Crystal & Space group & Method & Longitudinal speed of sound in a polycrystal [km/s] & Transverse speed of sound in a polycrystal [km/s] & Elastic Debye temperature [K] \\
\hline
TaNi4Ga & F-43m & PET-OMat-S (machine-learned potential) & 5.194 & 2.565 & 370.0 \\